First-principles data

HSE06 gives the (11-20) surface of FrLuSe2 (R-3m) (8.2 Å film) a calculated smallest direct gap of 2.716 eV.

PBEsol gives monoclinic HgCdMgTe3 (Cm) a bulk modulus of 39 GPa.

PBEsol predicts that Mg(Ni) in hexagonal NiBaO3 (P6_3mc) (1 of 6 replaced) has a lattice constant a of 5.581 Å, a lattice constant c of 4.852 Å, a mean distance from the doped site to its 6 nearest neighbours of 2.058 Å and a change in volume per atom of 1.015 %.

HSE06 gives monoclinic NbZrNO3 (P2_1) a calculated widest gap near the Fermi level of 3.768 eV and a calculated gap between filled and empty levels of 3.768 eV.

HSE06 predicts that neutral V(Nb) (site 1 of 5) in tetragonal RhNb14Ta (P4/mmm) (32-atom host supercell) has a density of states within about 0.4 eV of the Fermi level of 0.943 states/eV per atom.

HSE06 predicts that K(Sr) (next to 12 Al, 3 Ca and 1 Sr) in rhombohedral Al8CaSr3 (R3m) (1 of 12 replaced) (remark: doubtful) has a substitution energy of 1.4 eV.

r2SCAN gives Zn(Ge) in Heusler Co2FeGe (1 of 8 replaced) a lattice constant a of 5.689 Å, a mean distance from the doped site to its 8 nearest neighbours of 2.491 Å and a change in volume per atom of -0.745 %.

HSE06 predicts that the (10-10) face of rhombohedral Au3Mg4As (R-3m) (6.7 Å slab) (remark: doubtful: it includes the strain energy of another functional's geometry) has a surface energy of 0.8 J/m2.

HSE06 predicts that the (11-20) face of rhombohedral TlCsO2 (R-3m) (5.3 Å slab) has an electron affinity of 1.9 eV.

HSE06 gives the (110) face of orthorhombic PtCuSb (Cmce) (9.8 Å slab) a work function of 4.5 eV.

PBEsol predicts that the (110) face of monoclinic Zr2MnIn2Se6 (C2/m) (10.9 Å slab) has an ionization energy of 4.8 eV.

r2SCAN+rVV10 predicts that a sheet of monoclinic Co2MnSe6 (C2/m) (1-layer slab) has a cleavage energy of 0.5 J/m2.

r2SCAN predicts that Rb2LiCoCl6 (P-3m1) has a calculated widest gap near the Fermi level of 1.913 eV and a calculated gap between filled and empty levels of 1.913 eV.

r2SCAN predicts that Cs3Ag2I (C2/c) (remark: doubtful) has a mean electron mass of 0.74 m_e.

HSE03 predicts that a sheet of monoclinic CdAg2P2S6 (C2/c) (number of layers: 2) has an electron affinity of 3.8 eV.

MS-B86bl predicts that In substituting for Mg (7-fold site) in Mg4PdZn2 (R-3m) (1 in 16) has a density of states within about 0.4 eV of the Fermi level of 0.325 states/eV per atom.